First-principles data

Compound, Space group, Theory, Result
trigonal Ga2AlAsBi2, P3m1, r2SCAN meta-GGA, D(E) averaged from about 0.2 eV below to about 0.2 eV above E_F 0.064 states/eV per atom
tetragonal Ag4SnSb, P4/mmm, HISS+SOC, D(E) averaged from about 0.2 eV below to about 0.2 eV above E_F 0.271 states/eV per atom
tetragonal Ti2ZnAl, P4/mmm, DFT (PBEsol), D(E) averaged from about 0.2 eV below to about 0.2 eV above E_F 0.952 states/eV per atom; Fermi velocity averaged over the Fermi surface 2.815 10⁵ m/s; Hill-averaged shear modulus G_H 62.87 GPa; E_Hill 160.8 GPa; elastic stiffness coefficient c11 171.4 GPa; elastic stiffness coefficient c12 91.92 GPa
rhombohedral Pb3GeSi6, R3m, HISS, D(E) averaged from about 0.2 eV below to about 0.2 eV above E_F 0.038 states/eV per atom
hexagonal Ti4AlSiN2, P-6m2, HSE06 hybrid DFT, D(E) averaged from about 0.2 eV below to about 0.2 eV above E_F 0.362 states/eV per atom
tetragonal PdCu2Al, P4/mmm, HSE06 hybrid DFT, D(E) averaged from about 0.2 eV below to about 0.2 eV above E_F 0.286 states/eV per atom; Fermi velocity averaged over the Fermi surface 9.732 10⁵ m/s
rhombohedral Co2AgSn4, R-3m, DFT (PBEsol), D(E) averaged from about 0.2 eV below to about 0.2 eV above E_F 0.533 states/eV per atom; Hill-averaged shear modulus G_H 44.99 GPa; E_Hill 117.9 GPa; elastic stiffness coefficient c11 155.6 GPa; elastic stiffness coefficient c12 80.74 GPa; elastic stiffness coefficient c13 71.06 GPa
hexagonal Mo2Nb3N5, P-6m2, WC, D(E) averaged from about 0.2 eV below to about 0.2 eV above E_F 0.412 states/eV per atom